[HSE] BaAg2BiAs (P4/nmm, no. 129): calculated E_gap = 0.0 eV
[HSE12s] In3Al2PSb4(11-20) surface (R3m, no. 160), t_film = 4.4 Å: calculated E_gap = 2.0 eV
[HSE] Na4CdAs2 (R-3m), (11-20) surface, 10.2 Å film: calculated E_gap = 1.1 eV
[r2SCAN0] Pb3Se2S (Cmcm, no. 63): calculated E_gap = 1.0 eV